Calculated properties

| Formula | Symmetry | Method | net spin moment [μB per atom] |
|---|---|---|---|
| MnFe4Co2Ni | I4/mmm | HSE | 2.5 |